Simulation summary

DFT-HSE06 run on Ti3GeN (space group Cmcm), neutral N vacancy, 30-atom cell finished: density of states within about 0.4 eV of the Fermi energy = 0.451 states/eV per atom
HSEsol run on cubic ReO3 finished: density of states within about 0.4 eV of the Fermi energy = 0.205 states/eV per atom
HISS run on TaIr2Cu (space group I4/mmm), palladium-for-iridium substitution, sublattice concentration 1/16 finished: density of states within about 0.4 eV of the Fermi energy = 0.308 states/eV per atom
MS0 run on TiNb2Sb (space group P4_2/mmc) finished: density of states within about 0.4 eV of the Fermi energy = 1.018 states/eV per atom
optB88-vdW run on La2IrRhP2O2 (space group P-4m2), neutral O vacancy (site 2 of 2), 32-atom cell finished: density of states within about 0.4 eV of the Fermi energy = 0.507 states/eV per atom
DFT-r2SCAN run on CoAgAl3 (space group P3m1), Ga substituting for Al (8-fold site), 1 in 18 finished: density of states within about 0.4 eV of the Fermi energy = 0.299 states/eV per atom
WC run on Y2Pd6P3 (space group P31m) finished: density of states within about 0.4 eV of the Fermi energy = 0.432 states/eV per atom
MS1 run on Sc3Hf9Al23Ga (space group Cm) finished: density of states within about 0.4 eV of the Fermi energy = 0.344 states/eV per atom
DFT-r2SCAN run on Y6Ge2Se3S (space group P-1), neutral yttrium vacancy defect (next to 1 Ge, 2 S and 3 Se), 36-atom supercell finished: density of states within about 0.4 eV of the Fermi energy = 0.218 states/eV per atom
r2SCAN+rVV10 run on Y4IrIn (space group F-43m), Rh substituting for Ir, 1 in 4 finished: density of states within about 0.4 eV of the Fermi energy = 0.754 states/eV per atom
rVV10 run on Hf3Ta2S5Se5 (space group P3m1), arsenic-for-sulfur substitution (site 1 of 5), sublattice concentration 1/15 finished: density of states within about 0.4 eV of the Fermi energy = 0.335 states/eV per atom
DFT-r2SCAN run on Fe2Si3 (space group P-3m1), neutral silicon vacancy defect (11-fold site), 30-atom supercell finished: density of states within about 0.4 eV of the Fermi energy = 0.657 states/eV per atom
DFT (LDA) run on Y4CN (space group Imma) finished: density of states within about 0.4 eV of the Fermi energy = 0.903 states/eV per atom
DFT-r2SCAN run on Hf2MoN3 (space group P-6m2), neutral nitrogen vacancy defect (site 2 of 3), 48-atom supercell finished: density of states within about 0.4 eV of the Fermi energy = 0.482 states/eV per atom
DFT-HSE06 run on FeIr2 (space group P-3m1), cobalt-for-iron substitution, sublattice concentration 1/9 finished: density of states within about 0.4 eV of the Fermi energy = 0.641 states/eV per atom, spin polarisation in the vicinity of the Fermi level = 0.67 %, net spin magnetization integrated over the cell = 28.55 Bohr magnetons, maximum atom-resolved spin moment = 3.509 Bohr magnetons
DFT-HSE06 run on MoSi2-type Ti2Pd (space group I4/mmm), tungsten-for-palladium substitution, 11.1% W-doped finished: density of states within about 0.4 eV of the Fermi energy = 0.518 states/eV per atom
rVV10 run on TiSn3S5Se3 (space group P1), neutral selenium vacancy defect (site 2 of 3), 24-atom supercell finished: density of states within about 0.4 eV of the Fermi energy = 0.265 states/eV per atom
DFT-r2SCAN run on Gd3SnO (space group C222), silicon-for-tin substitution, sublattice concentration 1/6 finished: density of states within about 0.4 eV of the Fermi energy = 0.692 states/eV per atom, spin polarisation in the vicinity of the Fermi level = -0.15 %, net spin magnetization integrated over the cell = 0.257 Bohr magnetons, maximum atom-resolved spin moment = 7.138 Bohr magnetons
r2SCAN+SOC run on Ba2CaAu (space group P4/mmm), zinc-for-gold substitution, sublattice concentration 1/8 finished: density of states within about 0.4 eV of the Fermi energy = 0.973 states/eV per atom
mBEEF run on half-Heusler MgPtSn, neutral magnesium interstitial, 24-atom supercell finished: density of states within about 0.4 eV of the Fermi energy = 0.390 states/eV per atom
BLYP run on Sr2Ni4Mg5Zn (space group Cmmm) finished: density of states within about 0.4 eV of the Fermi energy = 0.565 states/eV per atom
r2SCAN+SOC run on Ta4NbMo3 (space group Pmmm) finished: density of states within about 0.4 eV of the Fermi energy = 0.906 states/eV per atom
r2SCAN-L run on Sn4Ge6SiC (space group Cm) finished: density of states within about 0.4 eV of the Fermi energy = 0.114 states/eV per atom
vdW-DF-C09 run on Sc4Ru3In (space group P4/mmm), zirconium-for-scandium substitution, sublattice concentration 1/16 finished: density of states within about 0.4 eV of the Fermi energy = 0.528 states/eV per atom
mBEEF run on Pt2S2SeTe (space group P2/m), neutral Pt-on-Te antisite, 24-atom cell finished: density of states within about 0.4 eV of the Fermi energy = 0.099 states/eV per atom
DFT-r2SCAN run on Ge2BiGaTe5 (space group R3m), neutral germanium vacancy defect (site 2 of 2), 36-atom supercell finished: density of states within about 0.4 eV of the Fermi energy = 0.321 states/eV per atom
WC run on WP (space group P-6m2) finished: density of states within about 0.4 eV of the Fermi energy = 0.389 states/eV per atom
DFT-PBEsol run on TiTaIr2 (space group P4/mmm), neutral titanium vacancy defect, 32-atom supercell finished: density of states within about 0.4 eV of the Fermi energy = 0.584 states/eV per atom
DFT-r2SCAN run on La2YRh4Sb3 (space group P-4m2), neutral rhodium vacancy defect (site 2 of 3), 30-atom supercell finished: density of states within about 0.4 eV of the Fermi energy = 0.654 states/eV per atom
optPBE-vdW run on Ti2NbRu6Al3 (space group P-3m1) finished: density of states within about 0.4 eV of the Fermi energy = 0.709 states/eV per atom
r2SCAN+rVV10 run on Ni2Cu2Al3 (space group R3m), palladium-for-nickel substitution (site 2 of 2), 25% Pd-doped finished: density of states within about 0.4 eV of the Fermi energy = 0.466 states/eV per atom
r2SCAN+SOC run on Au3Cu4 (space group Fmmm) finished: density of states within about 0.4 eV of the Fermi energy = 0.279 states/eV per atom